DFT results

At the DFT-PBEsol level, a (001)-oriented film of Nb3WMo2 (about 14 Å thick ({110} on the underlying cubic axes)) shows an electronic DOS in a window of about ±0.2 eV centered on the Fermi energy of 0.850 states/eV per atom.
At the optB88-vdW level, the (100) surface of Ru2Rh3Pt4 (space group C2/m) (16.4 Å film) shows an electronic DOS in a window of about ±0.2 eV centered on the Fermi energy of 1.446 states/eV per atom.